Computed values

amorphous HfO2 with 6.7 OH/nm², reaction O-H* + HfCl4 → O-HfCl3* + HCl at a full inhibitor layer of 1-hexyne (bound by BuCCH + OH* → C6H9* + H2O; 5.0 per nm²), less one molecule per cell,, 1.19 nm² of surface per supercell
functional: r2SCAN+rVV10
remark: not checked against measurements; from a constrained structure, not a true saddle; one patch of a glass that a learned potential made; the true top may be higher
TS energy relative to separated reactants: -0.40 eV
ETS − EIS, with the adsorbed state as initial state (IS): 0.20 eV
ΔETS, inhibited minus uninhibited surface, each at its best site: 1.25 eV